According to r2SCAN, the PtRh3 (110) surface (space group P4/mmm, #123) (3.8 Å thick film) has a γ_surf of 2.48 J/m^2.